{"formula": "Cu2ZnSnO4", "sg": "P4mm", "case": "at 6 GPa", "xc": "r2SCAN", "remark": "doubtful: the cell's symmetry or starting geometry may have kept it from a lower structure", "density of states within about 0.2 eV of the Fermi level [states/eV per atom]": 0.326}
{"formula": "rock-salt YSb", "sg": "Fm-3m", "xc": "PBEsol", "density of states within about 0.2 eV of the Fermi level [states/eV per atom]": 0.146, "Drude plasma energy (mean over directions) [eV]": 2.557, "resistivity times mean free path, ρλ (mean over directions) [10⁻¹⁶ Ω m²]": 54.76}